DFT results

With DFT (PBEsol), we obtain for B20 NiSi in P213 a density of states within about 0.2 eV of the Fermi level of 0.331 states/eV per atom.